[r2SCAN] Ir1 O8 Rh3 [C2/m, no. 12], In on the Rh site (site 1 of 2), 1-in-6 replacement: density of electronic states g(E) within roughly 0.4 eV on either side of the Fermi level = 0.532 states/eV per atom
[r2SCAN] Ir2PdNiGe4 [Pm]: density of electronic states g(E) within roughly 0.4 eV on either side of the Fermi level = 0.253 states/eV per atom
[r2SCAN+rVV10] ordered Ga₀.₅Al₀.₅ [R-3m, no. 166]: density of electronic states g(E) within roughly 0.4 eV on either side of the Fermi level = 0.391 states/eV per atom
[PBEsol+D3(BJ)] Cd1 In1 Sb2 Sr1 [P3m1, no. 156], Sn on the Sb site (next to 1 Cd and 3 In), 8.33% Sn substitution: density of electronic states g(E) within roughly 0.4 eV on either side of the Fermi level = 0.277 states/eV per atom
[PBE] Ba2 Cu2 La1 O7 Tl1 [Pmm2, no. 25], neutral Cu vacancy, 26-atom supercell: density of electronic states g(E) within roughly 0.4 eV on either side of the Fermi level = 0.298 states/eV per atom
[r2SCAN+rVV10] Hf3 Se5 Te1 [P3m1, no. 156]: density of electronic states g(E) within roughly 0.4 eV on either side of the Fermi level = 0.109 states/eV per atom
[PBE] ordered W₀.₅Mo₀.₅N [Pmm2, no. 25]: density of electronic states g(E) within roughly 0.4 eV on either side of the Fermi level = 0.521 states/eV per atom
[RPBE] ordered SnSi₁.₅Ge₁.₅C [Cm, no. 8], Ga on the Sn site (3-fold site), 1-in-6 replacement: density of electronic states g(E) within roughly 0.4 eV on either side of the Fermi level = 0.135 states/eV per atom
[PBEsol] Y2AsBr3 [P4/mmm], Se substituting for As, 1 in 4: density of electronic states g(E) within roughly 0.4 eV on either side of the Fermi level = 0.184 states/eV per atom
[PBE+D3(BJ)] 1T-PtSe2 [P-3m1], Bi substituting for Se, 1 in 18 (remark: doubtful): density of electronic states g(E) within roughly 0.4 eV on either side of the Fermi level = 0.268 states/eV per atom
[SCAN] Bi1 Cu1 O1 Te1 [P4/nmm, no. 129], neutral Te on the Bi site, 32-atom supercell: density of electronic states g(E) within roughly 0.4 eV on either side of the Fermi level = 0.177 states/eV per atom
[PBE] ordered Si₀.₅Sn₀.₁₂₅Ge₀.₃₇₅ [Pm-3m, no. 221]: density of electronic states g(E) within roughly 0.4 eV on either side of the Fermi level = 0.582 states/eV per atom
[PBEsol] delta-TiH₂, O on the H site, 1-in-16 replacement: density of electronic states g(E) within roughly 0.4 eV on either side of the Fermi level = 0.442 states/eV per atom
[PBE] N6 Sc5 Y1 [P-3m1, no. 164], neutral N vacancy (site 2 of 3), 36-atom supercell: density of electronic states g(E) within roughly 0.4 eV on either side of the Fermi level = 0.132 states/eV per atom
[PBEsol] Ba1 Hf1 Zn2 [P4/mmm, no. 123], Ta on the Hf site, 1-in-8 replacement: density of electronic states g(E) within roughly 0.4 eV on either side of the Fermi level = 0.682 states/eV per atom
[r2SCAN] Mo3Co3SnGeSi2 [Pm]: density of electronic states g(E) within roughly 0.4 eV on either side of the Fermi level = 0.824 states/eV per atom
[LAK] Ag2 Cd1 Li1 [Fm-3m, no. 225]: density of electronic states g(E) within roughly 0.4 eV on either side of the Fermi level = 0.287 states/eV per atom
[PBE] AlB2-type TaB₂, Nb on the Ta site, 12.5% Nb substitution: density of electronic states g(E) within roughly 0.4 eV on either side of the Fermi level = 0.320 states/eV per atom
[r2SCAN] Cr1 N3 Sr3 [P6₃/m, no. 176]: density of electronic states g(E) within roughly 0.4 eV on either side of the Fermi level = 0.213 states/eV per atom
[LAK] As6 Nb5 Ta1 [P-6m2, no. 187], neutral Nb vacancy (site 2 of 3), 36-atom supercell: density of electronic states g(E) within roughly 0.4 eV on either side of the Fermi level = 0.471 states/eV per atom
[revPBE] Ag3Sb [Pmmn], Pb substituting for Ag (site 1 of 2), 4.17% Pb: density of electronic states g(E) within roughly 0.4 eV on either side of the Fermi level = 0.246 states/eV per atom
[PW91] C3 N2 Nb4 [C2/m, no. 12]: density of electronic states g(E) within roughly 0.4 eV on either side of the Fermi level = 0.297 states/eV per atom
[PBEsol] Hf1 N3 Zr2 [P2₁/m, no. 11]: density of electronic states g(E) within roughly 0.4 eV on either side of the Fermi level = 0.313 states/eV per atom
[PBE] FeB-type TiSi [Pnma], Sb substituting for Si, 12.5% Sb: density of electronic states g(E) within roughly 0.4 eV on either side of the Fermi level = 0.456 states/eV per atom